Calculations on IrAg3 (Cmmm) (same cell size and shape as IrRh3) with DFT-PBEsol yield a resistivity at 300 K of 5.6 μΩ cm.
Calculations on SrScRu2Ge2 (P4mm) with DFT-PBEsol yield a resistivity at 300 K of 76.1 μΩ cm.
With DFT-r2SCAN, we obtain for ZrRuRhZn (Pmmm) a resistivity at 300 K of 17.9 μΩ cm.
Calculations on TaMo3 (P4/nmm) with DFT-PBEsol yield a resistivity at 300 K of 4.7 μΩ cm.
Calculations on MoCuNi2 (Pmm2) with DFT-r2SCAN yield a resistivity at 300 K of 35.0 μΩ cm.
Calculations on TaW2CN2 (Cm) with DFT-PBEsol yield a resistivity at 300 K of 19.4 μΩ cm.
Calculations on YZrSnC (P63mc) with DFT-r2SCAN yield a resistivity at 300 K of 21.6 μΩ cm.
With DFT-r2SCAN, we obtain for TaMo2CN2 (Cm) a resistivity at 300 K of 24.9 μΩ cm.
With DFT-r2SCAN, we obtain for AuAg (Fd-3m) a resistivity at 300 K of 3.1 μΩ cm.
Calculations on Ba2SrSc (F-43m) with DFT-PBEsol yield a resistivity at 300 K of 85.2 μΩ cm.
With DFT-PBEsol, we obtain for TiPdSi2 (Pmn21) a resistivity at 300 K of 92.3 μΩ cm.
As measured, unstrained TaC (Fm-3m) has a resistivity of 25 μΩ cm (298 K). With DFT-PBEsol, we obtain for rock-salt TaC (Fm-3m) (+2.25% [001]/[110] shear strain) a resistivity at 300 K of 15.0 μΩ cm.